First-principles data

1. hexagonal wurtzite Al0.67Sc0.33N(0001) slab between the C-terminated (111) surfaces of two TaC electrodes shorted together, 8 cation layers thick, ordered alloy with zigzag minority-cation chains, rock-salt TaC strained to match the film, abrupt single-domain model, interface with the polarization pointing toward it: r2SCAN+rVV10 (remark: not checked against measurements) area-normalised count of contacts from film aluminum to electrode carbon 7.2 per nm², smallest interatomic separation between film-side Al and electrode-side C 2.04 Å, average Al(film)–C(electrode) contact distance 2.04 Å, area-normalised count of contacts from film scandium to electrode carbon 3.6 per nm², smallest interatomic separation between film-side Sc and electrode-side C 2.23 Å, average Sc(film)–C(electrode) contact distance 2.23 Å